First-principles data

Calculations on the recoil ejection of H2O from the surface of fluorinated monoclinic HfO2(001), with 7.6 bridging F per nm², then modified (added HF: 5.7 per nm²) (H2O launched as a whole with 1.552 eV along the outward normal, its O having 1 bond to surface Hf and lying 0.31 Å below the outermost atom, 1.06 nm² surface cell, T = 0 K, single trajectory) with r²SCAN molecular dynamics (remark: may be off, as the trajectory didn't conserve energy well) yield a surface-normal KE of H2O at 13.3 fs of 1.13 eV, a surface-normal KE of H2O at 29.8 fs of 0.69 eV, a surface-normal KE of H2O at 50.8 fs of 0.48 eV, a surface-normal KE of H2O at 73.3 fs of 0.36 eV, a surface-normal KE of H2O at 100.3 fs of 0.28 eV and a surface-normal KE of H2O at 130.3 fs of 0.24 eV. Calculations on C on O's site with added H near the interface of amorphous Al2O3 on β-Ga2O3(-201) (β-Ga2O3, d = 3.4 Å from interface 1) with TASK (remark: one site in one model; shallow levels aren't counted; the passivant doesn't stay bonded at the defect; includes a wider rearrangement of the stack; a more oxidized form may be more stable) yield a favored defect charge state with the Fermi level at EV of β-Ga2O3 of 5 e and a stable charge state at EF = CBM of β-Ga2O3 of -1 e. With r²SCAN+rVV10, we obtain for a C atom (in C8H25HfN4; bonded to 3 H and N; one of 8 alike) of reacted Hf(NMe2)4 (turned into C8H25HfN4 (with H from the slab, on F)) on GaN(10-10), with one F on each top Ga and one H on each top N (surface coverage 1.01 nm⁻²) (remark: other products may be lower) a shortest C–H bond length of 1.09 angstrom, a longest C–H bond length of 1.10 angstrom, a r(C-N) of 1.45 angstrom and a height above the topmost non-hydrogen atom of the adsorbate-free surface of 2.9 angstrom. With ωB97X-D3(BJ), we obtain for gaseous Ru(NH2)(OH)F4 (remark: spin-contaminated) a molecular dipole moment of 4.53 D. With PBEsol on r²SCAN geometries, we obtain for La on Zr's site (2.9 Å into the orthorhombic Hf0.5Zr0.5O2 from the electrode's outer plane that the polarization points away from; nearest its centre are La at 0.0 Å, O at 2.2 Å and O at 2.3 Å) in a stack of o-phase Hf0.5Zr0.5O2 MIM stack (TiN(111) electrodes, O excess of 5.6 atoms nm⁻²) (remark: atoms' shifts narrowly missed their lab check; one small model of the interface; the oxide has a head-to-head domain wall) an O 1s ΔBE due to the defect (initial state, single atom, r = 2.2 Å from the defect centre) of -0.38 eV, an O 1s ΔBE due to the defect (initial state, single atom, r = 2.3 Å from the defect centre) of -0.34 eV, an initial-state O 1s BE shift due to the defect for the atom with the 3rd highest of 3 distinct values 2.4 Å from its center of -0.38 eV, a defect-induced O 1s core-level binding energy shift (initial-state approximation, single atom at 2.4 Å from the defect centre, 2nd highest in value of 3 groups there) of -0.32 eV, a defect-induced ΔEB(O 1s) (initial state, one atom 2.4 Å from the defect center, highest of 3 distinct values there) of -0.24 eV and an O 1s ΔBE due to the defect (initial state, single atom, r = 2.5 Å from the defect centre) of -0.24 eV. With r²SCAN, we obtain for an interstitial H defect in the near-interface region of an amorphous Al2O3/bixbyite In2O3(001) stack (depth 2.3 Å in bixbyite In2O3 (from interface 1), 1 O neighbours at q = +1, 2 In neighbours at q = -1) (remark: one site in one model; shallow levels aren't counted) an equilibrium charge state at any Fermi energy within the band gap of bixbyite-phase In2O3 of 1 e. Calculations on H2F3⁻-induced splitting of Si(OH)2F-OSi(OH)3 (SiO2 model cluster) at its Si–O bond under aqueous conditions (3 additional explicit H₂O, etchant at 1 mol L⁻¹, associative reaction path) with PBE0-D3(BJ)/SMD//B3LYP-D4 (remark: this method missed its lab check) yield a ΔGRC relative to isolated reactants (T = 25 °C) of -12.0 kJ mol⁻¹. With r²SCAN on r²SCAN+rVV10 geometries, we obtain for a C atom (in C11H10Co2O5; bonded to 3 H and C; one of 3 alike) of the adsorbed product of the step CCTBA → CO* + C11H10Co2O5* (CCTBA dissociates at its Co-C bond) on bare (111)-oriented aluminum surface (surface coverage 0.91 nm⁻²) (remark: the product may have lower forms) a C Bader charge (ground state) of -0.05 e, a final-state Bader charge of C, including the core-hole charge of -1.12 e, a screening electrons gained by the adsorbate with the core hole (Bader count, which overstates charge transfer) of 0.61 and a spread of the C 1s initial-state shifts across like atoms (highest minus lowest) of 0.12 eV. With r²SCAN+rVV10, we obtain for a Cl atom (bonded to Mo, and to C of the surface) of intact adsorbed MoO2Cl2 on symmetrically dimerized bare diamond(100)(2×1) surface (surface coverage 0.99 nm⁻²) (remark: partly dissociated, with a bond stretched by over 18%) a r(Cl-Mo) of 2.82 angstrom, a chlorine–carbon bond distance to the surface of 1.79 angstrom and a height above the topmost non-hydrogen atom of the adsorbate-free surface of 1.7 angstrom. With transition-state theory on HSE06-D3(BJ)//r²SCAN+rVV10 with a ωB97M-V cluster correction, we obtain for the etch step (*Ge)(*Si)Si(OH)2 + H2O(g) + H2O(g) → (*Si)Si(OH)3 + *GeH + H2O(g) (H2O breaking the Si-Ge back bond, with a second H2O as the proton's relay; once the site has reacted with 1 H2O) on hydrogen-passivated Si0.5Ge0.5(100)-2×1 surface with a single H bonded to every dimer atom (at the Si that loses its 2.40 Å bond, starting from O at 1.64 and 1.65 Å, Si at 2.36 Å and Ge at 2.40 Å, 1.22 nm² surface cell) (remark: r2SCAN+rVV10 missed its lab check on barriers; one random arrangement of the alloy) a log10(k/s⁻¹) for barrier crossing from the adsorbed state at 25 °C of -9.5, a log10(k/s⁻¹) for barrier crossing from the adsorbed state at 250 °C of -0.6 and a log10(k/s⁻¹) for barrier crossing from the adsorbed state at 600 °C of 4.2. With r²SCAN+rVV10, we obtain for the band of the bend of OH bonded to Si (the lower in wavenumber of 2 such; one mode per cell) at the reacting site after the step O-Ru(EtCp)* + N2H4 → O-Ru(NHNH2)* + EtCpH (earlier: Ru(EtCp)(dmpd) binds at O-H and loses dmpd as Hdmpd; dmpd = 2,4-dimethylpentadienyl) on α-cristobalite SiO2(101) with a single-silanol density of 4.9 nm⁻² (1.6 nm² per periodic cell) (remark: not checked against measurements; the product may have lower forms) an IR intensity per cell with the field normal to the surface of 43 km/mol. Calculations on a vacancy–phosphorus defect pair (V_C–P_Si) in 4H-SiC [P63mc] (C(k) and Si(k) sites, spin moment 1 μB in the +2 charge state and 0 μB in the +1 charge state, with the +1 state in a metastable geometry) with r²SCAN + one-dimensional multiphonon theory with HSE06 coupling (remark: other routes probably dominate; such values missed their lab check badly, and real capture can be far faster) yield a direct NMP electron capture cross section, 300 K, charge state +2 of 2.5e-24 cm² and a direct multiphonon-emission cross section for valence-band hole capture at 300 K, q = +1 of 8.4e-22 cm². Calculations on S bound to the Al vacancy in AlTiN2 [I41/amd] (S-N coordination number 2, one Ti leaves its site to form the antisite Ti_Al) with r²SCAN (remark: not checked against measurements; the small cell strains the interstitial, raising its energy; the lone vacancy reconstructs, with one Ti atom moved from its own site to a site of Al) yield an Eb of interstitial S to the vacancy (no ZPE, Eb > 0 for attraction) of 1.10 eV and an Eb of interstitial S to the vacancy (with ZPE, Eb > 0 for attraction) of 1.11 eV. Calculations on Ga(OH)2(H2O)-OZn(OH)(H2O)2(aq) (prior to attack on the bond marked by the dash) with B3LYP-D4/C-PCM yield an interatomic distance r(Ga-O) for the bond to the departing group of 1.907 angstrom. With r²SCAN on HSE06 geometries, we obtain for a phosphorus–fluorine defect pair (P_Si–F_O) in HfSiO4 [I41/amd] (-1 charge state, S = 1/2, symmetry close to C1) (remark: this charge is never the stable one) a spin population summed over all F atoms of 0.03 electrons, a spin population summed over all Hf atoms of 0.06 electrons, a spin population summed over all O atoms of 0.37 electrons, a spin population summed over all P atoms of 0.50 electrons and a spin population summed over all Si atoms of 0.04 electrons. With HSE, we obtain for a vacancy–sulfur defect pair (V_Al–S_N) in wurtzite AlN [P63mc] (minimum-energy configuration at every charge state) (remark: not checked against measurements) an ε(-1/-2) − E_VBM at ΔV/V = -1.5% (hydrostatic) of 2.501 eV, an ε(-1/-2) − E_VBM at ΔV/V = +1.5% (hydrostatic) of 2.471 eV, a thermodynamic transition level ε(-1/-2) relative to the valence band maximum under -2% biaxial strain in the (001) plane of 2.819 eV, a thermodynamic transition level ε(-1/-2) relative to the valence band maximum under +2% biaxial strain in the (001) plane of 2.175 eV, a (-1/-2) charge transition level above the VBM at -1% strain under uniaxial stress along [100], most favorable defect orientation of 2.572 eV and a (-1/-2) charge transition level above the VBM at +1% strain under uniaxial stress along [100], most favorable defect orientation of 2.426 eV. Calculations on a fluorine-for-selenium substitution (F_Se) in 2H-WSe2 [P63/mmc] with HSE (remark: unreliable, as a larger cell changes the relaxation energy greatly; this method missed its lab check on levels) yield a Franck–Condon shift for electron capture at charge +1 of 0.53 eV. With LAK on r²SCAN geometries, we obtain for an In atom (bonded to 6 O; 3.77 Å from the defect) at interstitial H (charge -1; as H on metal; nearest metals In at 1.8 Å, In at 1.9 Å, In at 2.8 Å, Ga at 3.1 Å and In at 3.5 Å) in amorphous In-Ga-Zn-O (In:Ga:Zn = 5:1:6) (remark: such values missed their lab check, which had only other elements; a learned potential made the glass; usually not the lowest form at this charge; includes a lasting rearrangement of the glass) a ¹¹⁵In quadrupolar coupling constant C_Q of -189 MHz. Calculations on the band of the Si-C stretch of CH3 bonded to Si (one mode per cell) at the reacting site after the step SiMe3(NMe2) → SiMe3* + NMe2* on W(110) with no preadsorbed species (1.1 nm² per periodic cell) with GGA-PBEsol (remark: such values missed their lab check in r2SCAN+rVV10; the product may have lower forms) yield a harmonic frequency of 643 1/cm. Calculations on magnesium at an interstitial site (Mg_i) in Ti3SiC2 [P63/mmc] with PBEsol on r²SCAN geometries (remark: not checked against measurements; a lower, disordered structure isn't counted; it pushes an atom of Si off its site) yield a dissolution energy of Mg, referenced to bulk Mg of 2.59 eV. With rev-vdW-DF2, we obtain for an ordered monolayer of the amine C8H19N (R-NH2 → RNH2*, R = octyl) on bare (111)-oriented nickel surface (5.5 molecules per square nanometre, with 2 in the computational cell) (remark: not every molecule is bonded to the surface) a number of gauche defects in the chains of 0 per cell, a ⟨N_bonds⟩ (molecule–surface) of 0.5 per molecule and a d(N_mol–Ni_surf) of 2.01 angstrom. Calculations on V_O with added S near the a-HfO2/a-InGaZn4O7 interface (0.6 Å deep in a-InGaZn4O7, measured from interface 1) with HISS (remark: one site in one model; shallow levels aren't counted; the passivant doesn't stay bonded at the defect; includes a wider rearrangement of the stack; a more oxidized form may be more stable; a charge that is stable in HSE06 wasn't tried in r2SCAN) yield an equilibrium trap charge state with EF at Ev of a-InGaZn4O7 of 6 e. With ωB97M-V/SMD//B3LYP-D4 with no outer waters, we obtain for the aqueous equilibrium [Zr(OH)2(H2O)6]²⁺ + C3H6O3 ⇌ [Zr(C3H4O3)(H2O)6]²⁺ + 2 H2O (ligand, in any protonation state: L-lactate) (remark: not checked against measurements, and ωB97M-V/SMD's mean absolute error on binding constants is 9.3 log units) a common logarithm of the reaction equilibrium constant at 25 °C of 6.0 and a standard reaction Gibbs energy at 25 °C of -34.4 kJ mol⁻¹. Calculations on randomly distributed F interstitials in Al2Cu [I4/mcm] (defect-to-lattice-site ratio 6.2:100) with r²SCAN on PBEsol geometries yield a g(EF), electronic density of states per atom at the Fermi level of 0.30 states/(eV atom).